formula & space group & system & theory & result \\
\hline
LiGdSe2 & R-3m & - & r2SCAN and PBEsol & high-frequency dielectric constant 7.36; ionic dielectric constant ε_ion 13.5; refraction index 2.71; optical anisotropy Δn 0.295; normal-incidence reflectance below the band gap 0.213; electronic polarizability volume 15.4 Å³ per formula unit \\
ullmannite-type BiIrSe & - & T = 300 K & DFT (r2SCAN) & median mean free path of heat-carrying phonons 130 nm; median speed of heat-carrying phonons 2.2 km/s; median lifetime of heat-carrying phonons 55 ps \\
TaO2I & Cmcm & - & r2SCAN+rVV10 & highest phonon frequency ω_max 939 1/cm; maximum ωLO(Γ) 806 1/cm; phonon band centre 294 1/cm; ΘD from the first moment of the phonon DOS 565 K; maximum phonon gap 48 1/cm; zero-point energy 54.7 meV/atom \\
In2 Mg2 Se5 & P-3m1 & - & r2SCAN+rVV10 & energy above hull (E_hull) 11 meV/atom; crystal binding energy relative to isolated atoms 3.52 eV atom⁻¹; ρ_calc 4.86 g/cc \\